Computed values

Formula  Symmetry  System  Functional  Remark  Result
zinc-blende SiGe  #216  (O<sub>i</sub> + H<sub>i</sub>) complex, ordered alloy phase, net charge +1  r²SCAN  such values missed their lab check; one k-point can split like atoms by about 0.3 eV; the frozen core may make Si's shifts 10 to 20% too large  initial-state ΔBE(Si 2p) vs. defect-free crystal (single atom at r = 3.9 Å from defect center) 0.32 eV
gas-phase dissociation CoCl2(NHMe2) → CoCl2 + HNMe2  -  -  ωB97M-V//ωB97X-D3(BJ)  not checked against measurements  dissociation energy at 0 K 1.29 eV
the reaction CHCHCHCHCHC* → CHCHCHCHC* + CH* on Al-terminated γ-TiAl(110)  -  -  optB88-vdW//rev-vdW-DF2  not checked against measurements  ΔE of reaction with adsorbates at infinite separation -0.81 eV
NH<sub>2</sub> adlayer on Al-terminated Al<sub>3</sub>Ti(110)  -  supercell area of 1.4 nm²  optB88-vdW//rev-vdW-DF2  not checked against measurements; the surface itself rearranges; may be far too high, as forms that rebuild the surface were set aside  average formation energy per adsorbate at a coverage of 12.9 nm⁻², relative to gas-phase NH<sub>3</sub> and H<sub>2</sub> -0.79 eV; average formation energy per adsorbate at a coverage of 15.0 nm⁻², relative to gas-phase NH<sub>3</sub> and H<sub>2</sub> -0.48 eV
gaseous Nb(O)Me2⁺  -  cation of: dimethyloxoniobium  ωB97M-V//ωB97X-D3(BJ)  -  lowest-energy spin multiplicity 1
gas-phase dissociation MoCl(OMe)⁻ → Mo(OMe) + Cl⁻  -  -  ωB97M-V//ωB97X-D3(BJ)  not checked against measurements  energy of dissociation at 0 K 2.17 eV
ring-C6 adsorbed on Mo(110)  -  ring-C6: a ring of bare carbon atoms  r2SCAN+rVV10//rev-vdW-DF2  the same calculation in rev-vdW-DF2 missed its lab check  E<sub>f</sub> (vs. CH<sub>4</sub>(g), H<sub>2</sub>(g)) 8.56 eV
low-density a-InGaZnO<sub>4</sub> (ρ = 4.75 g/cm³)  -  O atom (bonded to 1 In, 1 Ga and 2 Zn; 2.92 Å from the defect) at an O vacancy (charge +2; the missing O was bonded to 1 In and 2 Zn; nearest metals In at 2.3 Å, Zn at 2.5 Å, Zn at 2.8 Å, Ga at 3.2 Å and Ga at 3.4 Å)  r²SCAN  not checked against measurements; a learned potential made the glass; without the cell's charged background, about 0.2 eV higher per unit of positive charge; with the core hole its sign may differ  initial-state oxygen 1s core-electron binding energy minus its mean value in the film without defects 1.06 eV; initial-state oxygen 1s core-electron binding energy minus that of the same atom without the defect 1.08 eV
gaseous Ru(CO)2(N2)⁻  -  doublet, anion of: dicarbonyl(dinitrogen)ruthenium  ωB97X-D3(BJ)  -  ZPVE 0.628 eV; lowest harmonic wavenumber ν̃_min 48 cm^-1; largest harmonic wavenumber 2132 cm^-1
phosphosilicate glass (PSG) with P:Si = 1:8 (Si<sub>32</sub>P<sub>4</sub>O<sub>74</sub> model)  -  reaction P=O + H2O → P(OH)-OH of one molecule with one P=O bond, attack on P at one representative 1.45 Å double bond whose O is attached to 1 P, with P–O distances of 1.45, 1.57, 1.57 and 1.58 Å around the attacked atom  r2SCAN on r2SCAN+rVV10 geometries  the same calculation in r2SCAN+rVV10 missed its lab check on reaction energies; the glass is a bond-switching model  reaction energy ΔE referenced to the isolated molecule and the bare glass, negative if favorable 0.53 eV
the reaction 3 MoH2Cp2(g) + 1/2 Si2H6(g) → Mo3Si(s) + 6 CpH(g) + 3/2 H2(g)  -  -  optB88-vdW//rev-vdW-DF2  this method missed its lab check, putting depositions too far uphill  reaction energy from total electronic energies -0.76 eV; Gibbs free energy change at 200 °C for gaseous reactants and products each at 1 bar -3.63 eV; Gibbs free energy change at 300 °C for gaseous reactants and products each at 1 bar -4.26 eV; Gibbs free energy change at 400 °C for gaseous reactants and products each at 1 bar -4.87 eV
a-InGaZnO (In:Ga:Zn = 1:4:1)  -  O atom (bonded to 1 In and 2 Ga at 1.82 to 2.06 Å), defect-free quenched configuration #2  r²SCAN  such values missed their lab check; a learned potential made the glass; the sign means little, as η is near 1  ¹⁷O QCC (C_Q) 4.66 MHz; electric field gradient asymmetry parameter 0.94
breaking of the Si–N bond by two molecules of aqueous HF in a SiF<sub>3</sub>-NHSiH<sub>3</sub> cluster representing silicon nitride  -  reactants plus 3 explicit H2O, preformed etchant complex conc. 1 M, associative mechanism  PBE0-D3(BJ)/SMD//B3LYP-D4  this method missed its lab check; the change with temperature is unreliable; rough, as its top isn't a saddle; ωB97M-V's Si-N barriers are far below those from measured etch rates  log10 of the reaction rate per bond in 1/s from the Eyring equation at 80 °C with the preassociated etchant complex at 1 M 6.6
Al<sub>3</sub>Nb  #139  randomly placed Nb atoms on Al sites, D0₂₂ structure, 6.2 defects per 100 lattice sites, i.e. 8% of the Al sublattice, static lattice, directionally averaged  r2SCAN + Kubo-Greenwood on PBEsol geometries  not checked against measurements; the true value may be far higher, owing to localization; the host has few or slow carriers, so it may be off severalfold  ρ<sub>0</sub> 352 μΩ·cm; ratio of residual resistivity ρ<sub>0</sub> to defect content 56 μΩ cm per % of sites
amorphous HfO2 with 6.7 OH per nm²  -  reaction O-H* + MoCl5 → O-MoCl4* + HCl at a full inhibitor layer of (dimethylamino)trimethylsilane (bound by SiMe3(NMe2) + H* → SiC3H9* + C2H7N; 2.5 per nm²), less one molecule per cell,, 1.19 nm² cell  optB88-vdW//r2SCAN+rVV10  not checked against measurements; one patch of a glass that a learned potential made  net reaction energy with reactants and products at infinite separation -1.44 eV
P-doped wurtzite Al<sub>0.75</sub>Sc<sub>0.25</sub>N (8.33% anion substitution)  -  fully relaxed, one Al<sub>36</sub>Sc<sub>12</sub>P<sub>4</sub>N<sub>44</sub> SQS, uniform switching through the layered hexagonal (P6_3/mmc) structure  DFT-LDA  the same calculation in r2SCAN+rVV10 missed its lab check; real films switch at far lower fields  intrinsic switching field from the maximum slope of the energy path, forward 20.0 MV/cm; E<sub>c</sub>,int from the path's maximum slope, backward direction 18.1 MV/cm
gas-phase dissociative ionization e⁻ + AlH(OSiMe3) → Al(OSiMe3)⁺ + H + 2 e⁻  -  -  B2GP-PLYP-D3(BJ)//ωB97X-D3(BJ)  not checked against measurements  thermochemical reaction threshold ΔE(0 K) 9.86 eV
monoclinic Hf<sub>0.5</sub>Zr<sub>0.5</sub>O<sub>2</sub>, space group P21/c, with Ti substituted on 6.25% of the cation sublattice  -  stress-free, Hf<sub>15</sub>Zr<sub>15</sub>Ti<sub>2</sub>O<sub>64</sub> SQS supercell, one configuration  r2SCAN+rVV10  not checked against measurements  bulk modulus (Voigt–Reuss–Hill average) 178 GPa; isotropic aggregate shear modulus, (G<sub>V</sub> + G<sub>R</sub>)/2 96 GPa
H<sub>3</sub>PO<sub>4</sub>-aided reaction of Si(NH<sub>2</sub>)<sub>3</sub>-NH<sub>2</sub> (SiN cluster model) with liquid water to break the Si-N bond  -  3 added explicit waters, c(etchant) = 1 mol/L, along the associative path  LC-ωPBE-D3(BJ)/SMD//B3LYP-D4  this method missed its lab check  Gibbs free energy change at 25 °C on going from the separated reactants to transition state 4 (breaking of the Si-N bond) -40.8 kJ mol⁻¹; ΔG(separated reactants → product complex) at 25 °C -138.5 kJ mol⁻¹
O vacancy–F complex near the amorphous Al<sub>2</sub>O<sub>3</sub>/bixbyite In<sub>2</sub>O<sub>3</sub>(001) interface  -  2.4 Å inside the bixbyite In<sub>2</sub>O<sub>3</sub> layer, measured from interface 1  r²SCAN  one site in one model; shallow levels aren't counted  energetically favoured charge state throughout the energy gap of In<sub>2</sub>O<sub>3</sub> in the bixbyite structure 1 e
H loss from SiH<sub>2</sub>OCH(CH<sub>3</sub>)<sub>2</sub>* to give SiHOCH(CH<sub>3</sub>)<sub>2</sub>* and H* on Si-terminated C49-TiSi<sub>2</sub>(021) (a axis shortest, b axis longest)  -  -  r2SCAN+rVV10//rev-vdW-DF2  not checked against measurements; the surface itself rearranges  ΔE of reaction with adsorbates at infinite separation -0.09 eV
a-Al<sub>2</sub>O<sub>3</sub> with an OH site density of 7.2 sites/nm²  -  tetrakis(dimethylamido)molybdenum adsorbed on a full inhibitor layer of aniline (bound by aniline + OH* → C6H6N* + H2O; 4.5 per nm²), less one molecule per cell,, 10 Pa gas pressure, 1.11 nm² cell  transition-state theory on optB88-vdW//r2SCAN+rVV10  not checked against measurements; one patch of a glass that a learned potential made; the slab has a lower form; with estimated vibrations  log10 of the equilibrium fractional coverage of the molecular (non-dissociated) precursor state at 250 °C, ignoring its reactions -6.6
cubic BP  -  As<sub>i</sub> center  DD-RSH-CAM  -  d<sub>min</sub>(As–B), q = +1 1.91 angstrom; d<sub>min</sub>(As–B), q = 0 1.91 angstrom; d<sub>min</sub>(As–B), q = -1 1.92 angstrom
polar orthorhombic (Pca21) HfO2 with Be on 6.25% of the cation sites and compensating vacancies on 3.12% of the O sites  -  stress-free, one quasi-random Hf30Be2O62 cell  HSE06 on r2SCAN+rVV10 geometries  not checked against measurements  calculated bandgap energy (counting any defect levels) 5.76 eV